Simulation summary

Hf<sub>0.75</sub>Zr<sub>0.25</sub>O<sub>2</sub> in the tetragonal P42/nmc phase with 6.25% titanium substitution on the cation sublattice, stress-free, one quasi-random Hf23Zr7Ti2O64 cell | r²SCAN+rVV10 (remark: the tetragonal cell is distorted, and is tetragonal only on average; the cell is held, and may deform if free) | ⟨Z*⟩ of Ti 5.06 e | ⟨Z*⟩ of Hf 5.29 e | ⟨Z*⟩ of Zr 5.38 e | ⟨Z*⟩ of O -2.65 e